Computed values

DFT (r2SCAN) gives hexagonal vanadium molybdenum carbide (V6Mo3C8) in P63/mcm an energy of formation of -0.35 eV per atom.
DFT (r2SCAN) predicts that monoclinic barium calcium ruthenium antimonide (Ba2CaRuSb3) in P21/m has a density of 5.40 g/cm³, an energy above competing phases of 87 meV/atom, a cohesive energy of 3.81 eV/atom and a states at Fermi level of 0.27 per eV per atom.
PBEsol+DMFT at 600 K with a fixed double counting gives tetragonal barium nickel nitride (BaNi2N2) in I4/mcm (double counting: fixed, bands: pbesol, kelvin: 600) a magnetic ions' share of the states at the poorer edge of the gap by DMFT, taken as 0 if there is no gap or a wide band sets it of 0.00 %.
r2SCAN+rVV10 gives monoclinic HfSiF8 in P21 a net moment of 0.00 μB per atom.
r2SCAN+U predicts that RhMo3O12 in P1 has an energy of formation of -1.49 eV per atom.
a learned potential, on a structure that the potential relaxed and DFT didn't predicts that hexagonal strontium platinum telluride (SrPtTe) in P63/mmc has a volume by a learned potential, on a structure that it relaxed and DFT didn't of 25.55 Å³ per atom, a formation energy by a learned potential, on a structure that it relaxed and DFT didn't of -1.149 eV per atom and an energy above rivals by a learned potential, on a structure that it relaxed and DFT didn't of 199 meV per atom.
PBEsol+DMFT at 600 K with a fixed double counting gives cubic cobalt zinc silicide (Co2ZnSi) in Fm-3m a magnetic ions' share of the states at the poorer edge of the gap by DMFT, taken as 0 if there is no gap or a wide band sets it of 0.00 %.
hybrid DFT (HSE06) gives triclinic ordered Th7Hf3.5Ti0.5O22 in P1 a calculated least direct gap of 5.27 eV.